formula & space group & system & method & result \\
\hline
Pb3CdSn2S6 & #2 & antimony dopant on a lead site (site 1 of 2), 1 out of 9 & DFT-PBEsol & lattice constant a 4.113 Å; lattice constant b 8.208 Å; lattice constant c 9.142 Å; mean distance from the doped site to its 6 nearest neighbours 2.800 Å; change in volume per atom 0.037 % \\
ScZrRuCo & F-43m & - & DFT-r2SCAN & lattice constant a 6.372 Å; density 7.602 g/cm³; mean distance to the nearest neighbour 2.759 Å; shortest distance between two atoms 2.759 Å \\
magnesium oxide & - & germanium dopant on a magnesium site, 1 out of 27 & DFT-r2SCAN & lattice constant a 4.231 Å; mean distance from the doped site to its 6 nearest neighbours 2.234 Å; change in volume per atom 1.905 % \\
In4GaAl2As7 & Cm & - & DFT-r2SCAN & lattice constant a 13.86 Å; lattice constant b 4.182 Å; lattice constant c 12.56 Å \\